compound  space group  method  mass per unit volume [g/cm3]  average nearest-neighbor distance ⟨d<sub>NN</sub>⟩ [angstrom]  a-axis lattice constant [angstrom]  lattice parameter b [angstrom]  lattice constant c [angstrom]  mean Hg NN distance [angstrom]
triclinic CdHgV<sub>2</sub>O<sub>6</sub>  P1  rev-vdW-DF2  5.552  1.845  3.585  5.473  8.277  2.416